the gas-phase dissociation BCl(NMe2)2 → BCl(NMe2) + NMe2 was studied in B2GP-PLYP-D3(BJ)//ωB97X-D3(BJ) (remark: not checked against measurements), where its BDE at 0 K equals 4.71 eV.
The reaction N-H* + Hf(NEtMe)4 → N-Hf(NEtMe)3* + HNEtMe (Hf(NEtMe)4 = tetrakis(ethylmethylamido)hafnium) on AlN(0001), with NH2 on three in four of the top Al atoms and NH3 on the rest (1.00 nm² cell, gas at 10 Pa) was studied in transition-state theory on ωB97M-V//r2SCAN+rVV10 (remark: r2SCAN+rVV10 missed its lab check on sticking probabilities; crowded by its periodic images; the polar slab has an unscreened field), where its Arrhenius activation energy of the reaction from the adsorbed state at 250 °C equals 0.97 eV, its log10 k_fwd (k_fwd in s⁻¹, adsorbed reactant) at 250 °C equals 1.8, its log10 of the back-reaction rate constant in s⁻¹ at 250 °C equals 11.9 and its log10 of the reaction probability per surface collision at 250 °C equals -8.1.
Within rev-vdW-DF2 on r2SCAN+rVV10 geometries, the reaction Si-H + HBr → Si-Br + H2 of one molecule with one Si-H bond in Si44N62H26 supercell representing amorphous SiN:H with 20 at% H (at one 1.48 Å bond picked for a low transition state, with the attacked Si bonded to H at 1.48, N at 1.74, N at 1.75 and N at 1.78 Å, and the leaving H to 1 Si) (remark: barely checked against measurements; the glass is a bond-switching model; probably about 0.2 eV too low, to judge by coupled cluster on molecules) is found to have an ETS (vs. free gas + empty glass) of 0.74 eV and an Ea (from the molecule's lowest state next to the bond) of 1.48 eV.
the elementary step *MoO2Br2 + *Si(CH3)3 → *MoO2Br + *SiBr(CH3)3 on the Mo(110) surface was studied in rev-vdW-DF2 (remark: the saddle is only one stage's, and another may be higher; DFT didn't follow the whole path), where its breaking Mo-Br bond distance at the TS equals 3.86 angstrom, its Br-Si bond length in the transition state (forming bond) equals 2.32 angstrom, its absolute value of the transition-state imaginary frequency, frozen slab equals 31 1/cm, its net Bader charge on the adsorbate in the activated complex equals -1.87 e and its ΔE_ZPE‡ for the forward reaction equals 0.04 eV.
single Pb adatom on a free-standing pristine 1H-NbS2 monolayer (where it lands) was studied in rev-vdW-DF2 (remark: the same calculation in r2SCAN+rVV10 missed its lab check), where its perpendicular distance from the mid-plane of the sheet equals 3.38 angstrom.
Within HSE06-D3(BJ)//r2SCAN+rVV10, the reaction O-SiMe2(NMe2)* + O3 → O-SiMe(NMe2)(CH2-OOOH)* (oxidant's insertion; following O-H* + SiMe2(NMe2)2 → O-SiMe2(NMe2)* + HNMe2; the grafted Si is bonded to one O of the surface) on α-cristobalite SiO2(101) with 4.9 single silanols per nm² (1.63 nm² cell) (remark: not checked against measurements; an electron probably moves on adsorption; one determinant describes ozone poorly; the surface has already gained unpaired spins) is found to have an activation energy from the adsorbed state of 0.82 eV.
Bis(ethylcyclopentadienyl)ruthenium adsorbed on a full inhibitor layer of butanethiol (bound by BuSH → C4H9S* + ½ H2; 5.7 per nm²), less one molecule per cell, on bare Ru(0001) (1.57 nm² cell) was studied in r2SCAN+rVV10 (remark: not checked against measurements), where its molecular adsorption energy (negative if bound) equals -0.68 eV.
a Si dangling bond (backed by three O) near the interface of SiO2 on the polar faces of 4H-SiC (4.6 Å into the amorphous SiO2 from interface 1, the Si face, (0001), of 4H-SiC against SiO2, total charge 0, reaction: Si-H + HF → Si-F + H2) was studied in r2SCAN + harmonic transition-state theory (remark: one path at one site in one model; only H's modes are counted; no tunnelling; not checked against measurements), where its hydrogen/deuterium rate ratio of the forward reaction at 125 °C equals 3.5, its hydrogen/deuterium rate ratio of the forward reaction at 400 °C equals 2.3, its factor by which the reverse reaction is faster with hydrogen than with deuterium at 125 °C equals 1.4 and its factor by which the reverse reaction is faster with hydrogen than with deuterium at 400 °C equals 1.7.
Within HSE06 + transition-state theory with r2SCAN prefactors, H_i defect in amorphous In-Zn oxide, cation ratio In:Zn = 1:3 (mean over samples) (remark: a learned potential made the glass; the activation energy is too high, to judge by measurements) is found to have a common logarithm of the defect's diffusion coefficient in cm² s⁻¹, charge state +1, 100 °C of -19.0, a common logarithm of the defect's diffusion coefficient in cm² s⁻¹, charge state +1, 200 °C of -15.2, a common logarithm of the defect's diffusion coefficient in cm² s⁻¹, charge state +1, 300 °C of -12.7 and a common logarithm of the defect's diffusion coefficient in cm² s⁻¹, charge state +1, 400 °C of -11.0.
An O atom (bonded to 1 Ga and 2 Zn; 2.92 Å from the defect) at interstitial H (charge +1; as a hydroxyl; nearest metals Zn at 2.4 Å, Ga at 2.5 Å, Zn at 2.7 Å, Zn at 3.3 Å and Zn at 3.3 Å) in low-density amorphous InGaZnO4 (4.75 g/cm³) was studied in r2SCAN (remark: such values missed their lab check; a learned potential made the glass; includes a lasting rearrangement of the glass), where its ¹⁷O quadrupolar coupling constant C_Q equals 5.79 MHz and its EFG asymmetry parameter η equals 0.53.
Within r2SCAN-D4//ωB97X-D3(BJ), the gas-phase dissociative electron attachment e⁻ + TaCl4(OPh) → TaCl4⁻ + OPh (remark: not checked against measurements; a ground state's spin is unsure) is found to have an Eth (thermochemical, 0 K) of 1.58 eV.
NO* → N* + O* on Al/Co-terminated CoAl(110) was studied in optB88-vdW//rev-vdW-DF2 (remark: the same calculation in rev-vdW-DF2 missed its lab check), where its barrier height from the adsorbed reactant to the transition state equals 0.23 eV.